First-principles data

Formula & Case & Theory & Remark & Result \\
\hline
bare Mo(110) & reaction MoO2Br2 → MoOBr2* + O*, 1.12 nm² cell & optB88-vdW//r2SCAN+rVV10 & r2SCAN+rVV10 missed its lab check on barriers; a higher saddle may lie on the way; a structure isn't fully relaxed; an unconfirmed saddle; the adsorbed molecule has a nearly broken bond & activation barrier relative to the adsorbed state 0.08 eV \\
clean (0001) surface of ruthenium & reaction HfCp(OMe)3 → Hf(C5H5)(OMe)2* + OMe* (HfCp(OMe)3 = (cyclopentadienyl)trimethoxohafnium), supercell area of 1.01 nm² & r2SCAN+rVV10 & this method missed its lab check on barriers & activation barrier relative to the adsorbed state 0.57 eV; apparent activation energy relative to the separated reactants -2.44 eV \\
rebonded SB steps on clean Si(001)-(2×1) & reaction GeH4(g) → GeH3* + H* (dissociative adsorption) at two neighbouring rebonded atoms at a step's foot (bare Si and bare Si), surface supercell of 4.73 nm² & rev-vdW-DF2//r2SCAN+rVV10 & r2SCAN+rVV10 missed its lab check on barriers; other bonds change too; the steps were kept buckled, though a level form with spins is lower in some methods & Ea from the adsorbed state 0.22 eV \\
α-cristobalite SiO2(101) with a single-silanol density of 4.9 nm⁻² & reaction O-Zr(C5H5)(NMe2)2* + NH2 → O-Zr(C5H5)(NMe2)(NMeCH2)* + NH3 (hydrogen abstraction by a radical; following O-H* + ZrCp(NMe2)3 → O-Zr(C5H5)(NMe2)2* + HNMe2; the grafted Zr is bonded to one O of the surface), simulation cell of area 1.63 nm² & r2SCAN+rVV10 & not checked against measurements; depends by tenths of an eV on whether the radical is hydrogen-bonded; depends on whether the radical takes a hydrogen bond & activation energy Ea measured from the adsorbed state 0.04 eV; energy of the transition state with respect to the infinitely separated reactants -0.17 eV; backward activation energy from the adsorbed product complex 1.34 eV; overall barrier for reaction and desorption, taken as the largest uphill energy difference from any earlier to any later state 0.69 eV \\
clean (110) surface of tungsten & reaction C7H5O* + H2O → benzaldehyde + OH* at a full inhibitor layer of benzaldehyde (bound by benzaldehyde → C7H5O* + ½ H2; 2.0 per nm²), supercell area of 1.48 nm² & optB88-vdW//r2SCAN+rVV10 & r2SCAN+rVV10 missed its lab check on layers' densities and losses; includes a rearrangement of the surface & activation barrier relative to the adsorbed state 0.39 eV \\
hydroxylated monoclinic HfO2(-111) with 2.3 terminal and 2.3 bridging OH/nm² & reaction O-H* + SiMe3(OMe) → O-SiMe3* + MeOH (first ligand exchange), surface supercell of 1.31 nm² & r2SCAN+rVV10 & this method missed its lab check on barriers; the barrier may be largely the molecule's release from another site; the saddle covers only part of the step & Ea from the adsorbed state 0.86 eV; TS energy vs. separated reactants -0.51 eV; backward barrier from the adsorbed products 0.64 eV; energetic span of the reaction path, desorption included (largest rise from any state to a later one) 1.36 eV \\
amorphous Si3N4 with 4.3 NH2 and 4.3 NH per nm² & reaction N-[C4H8O]* + Hf(NEtMe)4 → N-Hf(NEtMe)3* + [C4H8O]NEtMe* (Hf(NEtMe)4 = tetrakis(ethylmethylamido)hafnium) at a full inhibitor layer of butanal (bound by butanal → C4H8O*; 0.9 per nm²), 1.16 nm² cell & optB88-vdW//r2SCAN+rVV10 & not checked against measurements; an unconfirmed saddle; crowded by its periodic images; its edge-sharing tetrahedra may be unusually reactive; one patch of a glass that a learned potential made; the slab has a lower form & activation barrier relative to the adsorbed state 2.57 eV \\
clean (111) surface of copper & reaction MeSO3H → CH3O3S* + H* (by C-H scission; MeSO3H = methanesulfonic acid), supercell area of 0.88 nm² & rev-vdW-DF2//r2SCAN+rVV10 & r2SCAN+rVV10 missed its lab check on barriers & activation barrier relative to the adsorbed state 1.52 eV; apparent activation energy relative to the separated reactants 1.02 eV \\